{"compound": "MgV2O6", "space_group": "C2/m", "system": "temperature: 300", "method": "Boltzmann equation in PET-MAD, on a structure that the potential relaxed and DFT didn't", "average κ_L at 300 K (MLIP, BTE) [W/(m K)]": 4.53, "lattice contribution to the thermal conductivity at 300 K, maximum over all directions (Boltzmann transport, machine-learnt potential) [W/(m K)]": 6.14, "MLIP-BTE phonon thermal conductivity at 300 K, minimised over all directions [W/(m K)]": 3.11, "κ_L,max/κ_L,min at 300 K (MLIP, BTE)": 1.98, "directionally averaged lattice thermal conductivity κ_L of the isotopically pure crystal at 300 K from the phonon BTE with an ML potential [W/(m K)]": 4.54, "average phonon broadening relative to mode frequency at 300 K from the BTE with a machine-learning force field [%]": 3.86}
{"compound": "Mg2MnSiO6", "space_group": "R3, rhombohedral", "system": "temperature: 300", "method": "Boltzmann equation in PET-OMat, on a structure that the potential relaxed and DFT didn't", "average κ_L at 300 K (MLIP, BTE) [W/(m K)]": 16.20, "lattice contribution to the thermal conductivity at 300 K, maximum over all directions (Boltzmann transport, machine-learnt potential) [W/(m K)]": 17.84, "MLIP-BTE phonon thermal conductivity at 300 K, minimised over all directions [W/(m K)]": 12.93, "κ_L,max/κ_L,min at 300 K (MLIP, BTE)": 1.38, "directionally averaged lattice thermal conductivity κ_L of the isotopically pure crystal at 300 K from the phonon BTE with an ML potential [W/(m K)]": 16.41, "average phonon broadening relative to mode frequency at 300 K from the BTE with a machine-learning force field [%]": 1.02}
{"compound": "Cu3PdO4", "space_group": "P42/m, tetragonal", "system": "temperature: 300", "method": "Boltzmann equation in PET-MAD, on a structure that the potential relaxed and DFT didn't", "average κ_L at 300 K (MLIP, BTE) [W/(m K)]": 8.95, "lattice contribution to the thermal conductivity at 300 K, maximum over all directions (Boltzmann transport, machine-learnt potential) [W/(m K)]": 9.13, "MLIP-BTE phonon thermal conductivity at 300 K, minimised over all directions [W/(m K)]": 8.61, "κ_L,max/κ_L,min at 300 K (MLIP, BTE)": 1.06, "directionally averaged lattice thermal conductivity κ_L of the isotopically pure crystal at 300 K from the phonon BTE with an ML potential [W/(m K)]": 9.06, "average phonon broadening relative to mode frequency at 300 K from the BTE with a machine-learning force field [%]": 1.98}
{"compound": "CdZnS2", "space_group": "Pna21", "system": "temperature: 300", "method": "Boltzmann equation in PET-MAD, on a structure that the potential relaxed and DFT didn't", "average κ_L at 300 K (MLIP, BTE) [W/(m K)]": 8.45, "lattice contribution to the thermal conductivity at 300 K, maximum over all directions (Boltzmann transport, machine-learnt potential) [W/(m K)]": 9.24, "MLIP-BTE phonon thermal conductivity at 300 K, minimised over all directions [W/(m K)]": 7.49, "κ_L,max/κ_L,min at 300 K (MLIP, BTE)": 1.23, "directionally averaged lattice thermal conductivity κ_L of the isotopically pure crystal at 300 K from the phonon BTE with an ML potential [W/(m K)]": 8.83, "average phonon broadening relative to mode frequency at 300 K from the BTE with a machine-learning force field [%]": 1.10}
{"compound": "Cs2CdSnSe4", "space_group": "C2/c, monoclinic", "system": "temperature: 300", "method": "Boltzmann equation in PET-MAD, on a structure that the potential relaxed and DFT didn't", "average κ_L at 300 K (MLIP, BTE) [W/(m K)]": 0.23, "lattice contribution to the thermal conductivity at 300 K, maximum over all directions (Boltzmann transport, machine-learnt potential) [W/(m K)]": 0.25, "MLIP-BTE phonon thermal conductivity at 300 K, minimised over all directions [W/(m K)]": 0.19, "κ_L,max/κ_L,min at 300 K (MLIP, BTE)": 1.27, "directionally averaged lattice thermal conductivity κ_L of the isotopically pure crystal at 300 K from the phonon BTE with an ML potential [W/(m K)]": 0.23, "average phonon broadening relative to mode frequency at 300 K from the BTE with a machine-learning force field [%]": 7.93}
{"compound": "AlTa3V2O12", "space_group": "I41md, tetragonal", "system": "temperature: 300", "method": "Boltzmann equation in PET-OMat, on a structure that the potential relaxed and DFT didn't", "average κ_L at 300 K (MLIP, BTE) [W/(m K)]": 6.56, "directionally averaged lattice thermal conductivity κ_L of the isotopically pure crystal at 300 K from the phonon BTE with an ML potential [W/(m K)]": 6.56, "average phonon broadening relative to mode frequency at 300 K from the BTE with a machine-learning force field [%]": 2.09, "relative weight of the four-phonon channel in the scattering of phonons that carry heat, from MLIP-based Boltzmann transport at 300 K [%]": 7.2, "κ-weighted median phonon MFP (MLIP, BTE, 300 K) [nm]": 35.4}
{"compound": "TlNdTe2", "space_group": "P63/mmc, hexagonal", "system": "temperature: 300", "method": "Boltzmann equation in PET-OMat, on a structure that the potential relaxed and DFT didn't", "average κ_L at 300 K (MLIP, BTE) [W/(m K)]": 0.64, "lattice contribution to the thermal conductivity at 300 K, maximum over all directions (Boltzmann transport, machine-learnt potential) [W/(m K)]": 0.74, "MLIP-BTE phonon thermal conductivity at 300 K, minimised over all directions [W/(m K)]": 0.43, "κ_L,max/κ_L,min at 300 K (MLIP, BTE)": 1.73, "directionally averaged lattice thermal conductivity κ_L of the isotopically pure crystal at 300 K from the phonon BTE with an ML potential [W/(m K)]": 0.64, "average phonon broadening relative to mode frequency at 300 K from the BTE with a machine-learning force field [%]": 4.78}
{"compound": "CuMg3O4", "space_group": "I4/mmm", "system": "temperature: 300", "method": "Boltzmann equation in PET-MAD, on a structure that the potential relaxed and DFT didn't", "average κ_L at 300 K (MLIP, BTE) [W/(m K)]": 18.67, "lattice contribution to the thermal conductivity at 300 K, maximum over all directions (Boltzmann transport, machine-learnt potential) [W/(m K)]": 20.09, "MLIP-BTE phonon thermal conductivity at 300 K, minimised over all directions [W/(m K)]": 15.83, "κ_L,max/κ_L,min at 300 K (MLIP, BTE)": 1.27, "directionally averaged lattice thermal conductivity κ_L of the isotopically pure crystal at 300 K from the phonon BTE with an ML potential [W/(m K)]": 19.10, "average phonon broadening relative to mode frequency at 300 K from the BTE with a machine-learning force field [%]": 2.20}
{"compound": "α-Ga4GeO8", "system": "temperature: 300", "method": "Boltzmann equation in PET-MAD, on a structure that the potential relaxed and DFT didn't", "average κ_L at 300 K (MLIP, BTE) [W/(m K)]": 14.98, "lattice contribution to the thermal conductivity at 300 K, maximum over all directions (Boltzmann transport, machine-learnt potential) [W/(m K)]": 22.33, "MLIP-BTE phonon thermal conductivity at 300 K, minimised over all directions [W/(m K)]": 8.89, "κ_L,max/κ_L,min at 300 K (MLIP, BTE)": 2.51, "directionally averaged lattice thermal conductivity κ_L of the isotopically pure crystal at 300 K from the phonon BTE with an ML potential [W/(m K)]": 15.16, "average phonon broadening relative to mode frequency at 300 K from the BTE with a machine-learning force field [%]": 1.43}
{"compound": "HfTe2O6", "space_group": "P21/c, monoclinic", "system": "temperature: 300", "method": "Boltzmann equation in PET-MAD, on a structure that the potential relaxed and DFT didn't", "average κ_L at 300 K (MLIP, BTE) [W/(m K)]": 1.16, "lattice contribution to the thermal conductivity at 300 K, maximum over all directions (Boltzmann transport, machine-learnt potential) [W/(m K)]": 1.39, "MLIP-BTE phonon thermal conductivity at 300 K, minimised over all directions [W/(m K)]": 0.78, "κ_L,max/κ_L,min at 300 K (MLIP, BTE)": 1.77, "directionally averaged lattice thermal conductivity κ_L of the isotopically pure crystal at 300 K from the phonon BTE with an ML potential [W/(m K)]": 1.16, "average phonon broadening relative to mode frequency at 300 K from the BTE with a machine-learning force field [%]": 5.00}
{"compound": "KBe4AlAs2P2", "space_group": "I-4m2, tetragonal", "system": "temperature: 300", "method": "Boltzmann equation in PET-MAD, on a structure that the potential relaxed and DFT didn't", "average κ_L at 300 K (MLIP, BTE) [W/(m K)]": 5.70, "lattice contribution to the thermal conductivity at 300 K, maximum over all directions (Boltzmann transport, machine-learnt potential) [W/(m K)]": 7.76, "MLIP-BTE phonon thermal conductivity at 300 K, minimised over all directions [W/(m K)]": 1.57, "κ_L,max/κ_L,min at 300 K (MLIP, BTE)": 4.93, "directionally averaged lattice thermal conductivity κ_L of the isotopically pure crystal at 300 K from the phonon BTE with an ML potential [W/(m K)]": 5.74, "average phonon broadening relative to mode frequency at 300 K from the BTE with a machine-learning force field [%]": 4.82}
{"compound": "NaFePt2O6", "space_group": "C2/m, monoclinic", "system": "temperature: 300", "method": "Boltzmann equation in PET-OMat, on a structure that the potential relaxed and DFT didn't", "average κ_L at 300 K (MLIP, BTE) [W/(m K)]": 7.88, "lattice contribution to the thermal conductivity at 300 K, maximum over all directions (Boltzmann transport, machine-learnt potential) [W/(m K)]": 12.08, "MLIP-BTE phonon thermal conductivity at 300 K, minimised over all directions [W/(m K)]": 0.47, "κ_L,max/κ_L,min at 300 K (MLIP, BTE)": 25.49, "directionally averaged lattice thermal conductivity κ_L of the isotopically pure crystal at 300 K from the phonon BTE with an ML potential [W/(m K)]": 7.91, "average phonon broadening relative to mode frequency at 300 K from the BTE with a machine-learning force field [%]": 2.82}
{"compound": "GdYCO2N2", "space_group": "P3m1, trigonal", "system": "temperature: 300", "method": "Boltzmann equation in PET-OMat, on a structure that the potential relaxed and DFT didn't", "average κ_L at 300 K (MLIP, BTE) [W/(m K)]": 5.52, "lattice contribution to the thermal conductivity at 300 K, maximum over all directions (Boltzmann transport, machine-learnt potential) [W/(m K)]": 6.30, "MLIP-BTE phonon thermal conductivity at 300 K, minimised over all directions [W/(m K)]": 3.96, "κ_L,max/κ_L,min at 300 K (MLIP, BTE)": 1.59, "directionally averaged lattice thermal conductivity κ_L of the isotopically pure crystal at 300 K from the phonon BTE with an ML potential [W/(m K)]": 5.55, "average phonon broadening relative to mode frequency at 300 K from the BTE with a machine-learning force field [%]": 2.55}
{"compound": "HgZnSn2P4", "space_group": "I-42m, tetragonal", "system": "temperature: 300", "method": "Boltzmann equation in PET-MAD, on a structure that the potential relaxed and DFT didn't", "average κ_L at 300 K (MLIP, BTE) [W/(m K)]": 9.64, "lattice contribution to the thermal conductivity at 300 K, maximum over all directions (Boltzmann transport, machine-learnt potential) [W/(m K)]": 10.63, "MLIP-BTE phonon thermal conductivity at 300 K, minimised over all directions [W/(m K)]": 7.65, "κ_L,max/κ_L,min at 300 K (MLIP, BTE)": 1.39, "directionally averaged lattice thermal conductivity κ_L of the isotopically pure crystal at 300 K from the phonon BTE with an ML potential [W/(m K)]": 10.30, "average phonon broadening relative to mode frequency at 300 K from the BTE with a machine-learning force field [%]": 0.63}
{"compound": "PbHfV2O8", "space_group": "P-1, triclinic", "system": "temperature: 300", "method": "Boltzmann equation in PET-MAD, on a structure that the potential relaxed and DFT didn't", "average κ_L at 300 K (MLIP, BTE) [W/(m K)]": 1.63, "lattice contribution to the thermal conductivity at 300 K, maximum over all directions (Boltzmann transport, machine-learnt potential) [W/(m K)]": 1.90, "MLIP-BTE phonon thermal conductivity at 300 K, minimised over all directions [W/(m K)]": 1.42, "κ_L,max/κ_L,min at 300 K (MLIP, BTE)": 1.34, "directionally averaged lattice thermal conductivity κ_L of the isotopically pure crystal at 300 K from the phonon BTE with an ML potential [W/(m K)]": 1.63, "average phonon broadening relative to mode frequency at 300 K from the BTE with a machine-learning force field [%]": 3.29}
{"compound": "GaGe2Si4As", "space_group": "Pmm2, orthorhombic", "system": "temperature: 300", "method": "Boltzmann equation in PET-MAD, on a structure that the potential relaxed and DFT didn't", "average κ_L at 300 K (MLIP, BTE) [W/(m K)]": 49.90, "lattice contribution to the thermal conductivity at 300 K, maximum over all directions (Boltzmann transport, machine-learnt potential) [W/(m K)]": 57.14, "MLIP-BTE phonon thermal conductivity at 300 K, minimised over all directions [W/(m K)]": 37.17, "κ_L,max/κ_L,min at 300 K (MLIP, BTE)": 1.54, "directionally averaged lattice thermal conductivity κ_L of the isotopically pure crystal at 300 K from the phonon BTE with an ML potential [W/(m K)]": 54.55, "average phonon broadening relative to mode frequency at 300 K from the BTE with a machine-learning force field [%]": 0.35}